Formula & Space group & Functional & Remark & Result \\
\hline
double perovskite OsLa$_2$LiO$_6$ & - & Boltzmann equation in r2SCAN & without scattering by spins & ratio of maximum to minimum directional lattice thermal conductivity at 300 K from the Boltzmann transport equation with the r2SCAN functional 1.67; lattice thermal conductivity along the least conductive direction at 300 K (BTE, r2SCAN) 2.40 W m⁻¹ K⁻¹; orientationally averaged κ$_{lat}$ at 300 K from r2SCAN 3.27 W m⁻¹ K⁻¹ \\
HfMgN$_2$ & I4$_1$/amd, tetragonal & Boltzmann equation in r2SCAN & - & ratio of maximum to minimum directional lattice thermal conductivity at 300 K from the Boltzmann transport equation with the r2SCAN functional 1.15; lattice thermal conductivity along the least conductive direction at 300 K (BTE, r2SCAN) 13.86 W m⁻¹ K⁻¹; mean phonon Γ/ω at 300 K (r2SCAN BTE) 1.65 %; orientationally averaged κ$_{lat}$ at 300 K from r2SCAN 15.3 W m⁻¹ K⁻¹ \\
Cd$_2$MgTe$_3$ & Cc, monoclinic & Boltzmann equation in r2SCAN+rVV10 & - & ratio of maximum to minimum directional lattice thermal conductivity at 300 K from the Boltzmann transport equation with the r2SCAN functional 1.12; lattice thermal conductivity along the least conductive direction at 300 K (BTE, r2SCAN) 3.30 W m⁻¹ K⁻¹; mean phonon Γ/ω at 300 K (r2SCAN BTE) 1.78 %; average κ$_{lat}$ (r2SCAN+vdW, 300 K) 3.48 W m⁻¹ K⁻¹ \\
ordered In$_{0.875}$Al$_{0.125}$As & F$\bar{4}$3m, cubic & Boltzmann equation in r2SCAN+rVV10 & - & ratio of maximum to minimum directional lattice thermal conductivity at 300 K from the Boltzmann transport equation with the r2SCAN functional 1.00; lattice thermal conductivity along the least conductive direction at 300 K (BTE, r2SCAN) 15.68 W m⁻¹ K⁻¹; mean phonon Γ/ω at 300 K (r2SCAN BTE) 0.82 %; κ$_l$,avg (300 K, phonon BTE, r2SCAN) 15.68 W m⁻¹ K⁻¹ \\
RuZrBiO$_6$ & P312, trigonal & Boltzmann equation in r2SCAN & without scattering by spins & ratio of maximum to minimum directional lattice thermal conductivity at 300 K from the Boltzmann transport equation with the r2SCAN functional 1.09; lattice thermal conductivity along the least conductive direction at 300 K (BTE, r2SCAN) 1.95 W m⁻¹ K⁻¹; orientationally averaged κ$_{lat}$ at 300 K from r2SCAN 2.07 W m⁻¹ K⁻¹ \\
half-Heusler RuTaSb & - & Boltzmann equation in r2SCAN & - & ratio of maximum to minimum directional lattice thermal conductivity at 300 K from the Boltzmann transport equation with the r2SCAN functional 1.00; lattice thermal conductivity along the least conductive direction at 300 K (BTE, r2SCAN) 22.43 W m⁻¹ K⁻¹; mean relative phonon linewidth at 300 K (r2SCAN) 0.5 %; κ$_l$,avg (300 K, phonon BTE, r2SCAN) 22.43 W m⁻¹ K⁻¹ \\
ErInO3 & P63cm & Boltzmann equation in r2SCAN & - & ratio of maximum to minimum directional lattice thermal conductivity at 300 K from the Boltzmann transport equation with the r2SCAN functional 1.22; lattice thermal conductivity along the least conductive direction at 300 K (BTE, r2SCAN) 10.36 W m⁻¹ K⁻¹; mean relative phonon linewidth at 300 K (r2SCAN) 1.9 %; κ$_l$,avg (300 K, phonon BTE, r2SCAN) 11.11 W m⁻¹ K⁻¹ \\
In4SnSb2Se & I-42m & Boltzmann equation in r2SCAN+rVV10 & without scattering by electrons & ratio of maximum to minimum directional lattice thermal conductivity at 300 K from the Boltzmann transport equation with the r2SCAN functional 1.16; lattice thermal conductivity along the least conductive direction at 300 K (BTE, r2SCAN) 5.17 W m⁻¹ K⁻¹; κ$_l$,avg (300 K, phonon BTE, r2SCAN) 5.74 W m⁻¹ K⁻¹ \\